rhombohedral Ga2AlB2As5 (R3m, no. 160), cadmium atom occupying a gallium lattice site (site 2 of 2), 1 in 6 by r²SCAN → substitutional energy 1.48 eV